When CsRbMnO2 in P212121 is calculated with PBE+U, the ΔE_f is -1.5 eV atom⁻¹.
We ran PBE+D3(BJ) on PtTe2 in P-3m1 (+2% biaxial strain in the (10-10) plane) and found that its DOS within ~0.2 eV of E_F is 0.435 states/eV per atom, its strain energy E_s is 7.031 meV atom⁻¹ and its direction-averaged in-plane stress σ_ip (positive for tension) is 2.292 GPa.